First-principles data

Sn2ZnMg3O8 (Imm2), neutral point defect V_{Sn}, 28-atom supercell, elemental reference states by DFT (PBEsol) -> formation energy 10.94 eV